Computed values

crystal, system, functional, remark, WF shift vs. uncoated substrate [eV]
bare (110) surface of RuAl, "ordered monolayer of the carboxylic acid C11H5F17O2 (R-COOH → RCOO* + ½ H2, R = 1H,1H,2H,2H-perfluorodecyl), coverage 3.19 molecules nm⁻², 2 per surface cell", r2SCAN+rVV10 on rev-vdW-DF2 geometries, this kind of calculation missed its lab check; r2SCAN+rVV10's magnetism here may be an artefact; such changes were mostly too negative, 0.90